Compound & Case & Functional & Remark & Solute binding energy relative to a substitutional site in bulk RuAl, negative if bound [eV] \\
\hline
Cl substituting for Ru at the Σ3 (112)[1-10] symmetric tilt grain boundary in CsCl-type RuAl & substituting on the most open Ru site, one solute atom per 0.87 nm² & DFT-r2SCAN & not checked against measurements; the host has moments that may be an artifact & -0.69 \\